crystal	case	method	remark	result
ALD surface step NH3* + Cl* → NH2* + HCl* on Mo(110) with 8.9 nm⁻² of preadsorbed Cl	slab area 1.12 × 10⁻¹⁴ cm² per cell	harmonic transition-state theory on r2SCAN+rVV10//rev-vdW-DF2	the same calculation in rev-vdW-DF2 missed its lab check on clean surfaces' barriers; the layer rearranges into a higher form than its reference, and a lower one may exist; the barrier may be too high, as the path starts above the reactants' lowest state	200 °C forward rate constant per site at unit coverages, log10(k/s⁻¹) 2.9; 300 °C forward rate constant per site at unit coverages, log10(k/s⁻¹) 4.7; 400 °C forward rate constant per site at unit coverages, log10(k/s⁻¹) 6.0
dissociation of adsorbed cyclo[C(C(CH)(CH3))CHCHC(CH3)CHCH] into cyclo[C(C(CH)(CH3))CHCHC(CH2)CHCH]* and H* on Ru(10-11)	-	harmonic transition-state theory on r2SCAN+rVV10//rev-vdW-DF2	the same calculation in rev-vdW-DF2 missed its lab check on barriers	base-10 logarithm of the forward reaction rate constant in s⁻¹ at 200 °C 13.0; base-10 logarithm of the forward reaction rate constant in s⁻¹ at 300 °C 13.1; base-10 logarithm of the forward reaction rate constant in s⁻¹ at 400 °C 13.1; 300 °C reverse rate constant per site at unit coverages, log10(k/s⁻¹) 6.0